DFT results

compound, method, remark, shortest bond from adsorbate Ir to surface Ir [angstrom], "shortest interfacial Cl–Ir bond, adsorbate Cl to surface Ir [angstrom]", "shortest interfacial H–Ir bond, adsorbate H to surface Ir [angstrom]", longest iridium-chlorine bond length in the adsorbate [angstrom], Ir–H bond length in the adsorbate [angstrom]
IrHCl2 adsorbed on the Ir (111) facet, rev-vdW-DF2, "some starts fell apart, so it may be short-lived", 2.49, 2.40, 1.82, 2.45, 1.71